{"formula": "a-InZnO (In:Zn = 2:1)", "case": "O atom (bonded to 2 In and 1 Zn; 2.27 Å from the defect) at interstitial H (charge +1; as a hydroxyl; nearest metals In at 2.6 Å, In at 2.6 Å, In at 2.6 Å, In at 2.7 Å and Zn at 2.8 Å)", "xc": "LAK on r²SCAN geometries", "remark": "such values missed their lab check; a learned potential made the glass; includes a lasting rearrangement of the glass", "NQCC C_Q for ¹⁷O [MHz]": -3.83}